First-principles data

According to ωB97M-V//ωB97X-D3(BJ), the gas-phase dissociation Cu(acac)(PF3) → Cu(PF3) + acac (acac: acetylacetonato) (remark: not checked against measurements) has a BDE(0 K) of 4.48 eV.
At the ωB97M-V//ωB97X-D3(BJ) level, MoH₂F₄ → MoHF₄ + H (gas phase) (remark: not checked against measurements) shows a BDE(0 K) of 1.49 eV.